HSE06 ΔSCF on r²SCAN geometries predicts that a Ga atom (with a share of the trapped electrons; neighbours O at 1.92, 1.93 and 1.96 Å; nearest metal Zn at 2.49 Å; 1.6 Å from the defect) at an O vacancy holding one H (charge -1; as H on metal; the missing O was bonded to 2 Ga and 1 Zn; nearest metals Ga at 1.6 Å, Zn at 1.6 Å, Ga at 1.9 Å, Zn at 3.6 Å and Ga at 3.8 Å) in amorphous InGaZnO4 (remark: not checked against measurements; a learned potential made the glass; metals trap two of the electrons, and in HSE06 such forms are almost never as stable as charge +1; includes a lasting rearrangement of the glass; without the cell's charged background, about 0.2 eV higher per unit of positive charge) has a ΔBE(Ga 2p) relative to the Ga mean in the defect-free film of -0.48 eV.